Computed values

compound  functional  remark  result
TiN on nitride planes Al·Al·Al·Al·Al·Al·Al·Ga·Ga on GaN at −2.4% strain, In in channel plane 2  Ours   (LDA)  planes in order from the GaN  sheet density 10.9 10¹²/cm²; mean height of the potential barrier 2.07 eV; minimum intralayer buckling δ_min of the nitride planes 0.59 angstrom; 2DEG depth 3.51 angstrom; sub-band splitting 1.07 eV
TiC-gated AlN/GaN heterojunction at −2.2% strain with ten AlN monolayers and In in atomic layer 5 of the channel  Ours   (LDA)  planes in order from the GaN  sheet density 8.88 10¹²/cm²; mean height of the potential barrier 2.52 eV; minimum intralayer buckling δ_min of the nitride planes 0.59 angstrom; 2DEG depth 10.1 angstrom; sub-band splitting 1.02 eV
HfN on nitride planes Al·Al·Al·Al·Al·Al·Al on GaN at +0% strain, In in channel plane 3  Ours   (LDA)  planes in order from the GaN  sheet density 41.2 10¹²/cm²; mean height of the potential barrier 1.28 eV; minimum intralayer buckling δ_min of the nitride planes 0.54 angstrom; 2DEG depth 5.32 angstrom; sub-band splitting 1.02 eV
eight-monolayer aluminum nitride barrier between NbN and −2.4%-strained GaN with indium in channel plane 4  GGA-PBEsol  planes in order from the GaN  sheet density 21.2 10¹²/cm²; minimum intralayer buckling δ_min of the nitride planes 0.60 angstrom; 2DEG depth 7.91 angstrom; sub-band splitting 1.17 eV